Calculated properties

PET-OMAD-S (machine-learned potential) gives GaAl₂PAs₂ (001) [#71] (5.7 Å film) an E_surf of 0.9 J m-2.

DFT-HSE06 gives TiNb₄ (100) [#12] (6.7 Å film) (remark: doubtful: it includes the strain energy of another functional's geometry) an E_surf of 2.6 J m-2.

HISS gives HfRuCoAl (110) [#216] (8.6 Å film) (remark: doubtful: it includes the strain energy of another functional's geometry) an E_surf of 2.9 J m-2.

DFT-r2SCAN predicts that YRuZn₂ (100) [#139] (4.0 Å film) has an E_surf of 1.1 J m-2.

DFT-HSE06 gives the (110) surface of RuRh4Al5 [P4/mmm] (8.4 Å film) (remark: doubtful: it includes the strain energy of another functional's geometry) an E_surf of 2.3 J m-2.

DFT-r2SCAN predicts that the (110) surface of InGaBi2 [C2/m] (8.5 Å film) (remark: doubtful: it includes the strain energy of another functional's geometry) has an E_surf of 0.4 J m-2.

DFT-r2SCAN gives the (110) surface of TaFe [Pm-3m] (10.7 Å film) (remark: doubtful: it includes the strain energy of another functional's geometry) an E_surf of 2.8 J m-2.

HISS+SOC predicts that the (101) surface of BaCo2N2 [I4/mcm] (7.5 Å film) (remark: doubtful: it includes the strain energy of another functional's geometry) has an E_surf of 0.8 J m-2.

DFT-PBEsol gives Ru₄RhPt₃ (110) [#99] (5.7 Å film) an E_surf of 2.9 J m-2.

DFT (LDA) gives Sc₂SbTe (110) [#123] (8.7 Å film) (remark: doubtful: it includes the strain energy of another functional's geometry) an E_surf of 0.6 J m-2.

DFT-HSE06 gives Cs₂BiF₆ (111) [#225] (21.5 Å film) (remark: doubtful: it includes the strain energy of another functional's geometry) an E_surf of 0.0 J m-2.

PET-OMat-S (machine-learned potential) gives Ga₃Bi (0001) [#194] (6.9 Å film) an E_surf of 0.3 J m-2.